First-principles data

| Crystal | Symmetry | Case | Functional | Result |
|---|---|---|---|---|
| TaP | P-62m | - | LDA | mean density of states in a window of roughly ±0.2 eV centred on E_F 0.409 states/eV per atom |
| ordered CaIn0.8Al0.2 | P4/mmm | at the lattice parameters of Ca5Mg4Al | PET-OMAD-S (machine-learned potential) | C44 29.43 GPa; VRH Poisson's ratio 0.256; aggregate compressional wave velocity V_P 3.432 km/s; S-wave velocity of the polycrystalline material 1.966 km/s; elastic-constant Debye temperature T_D 211.9 K |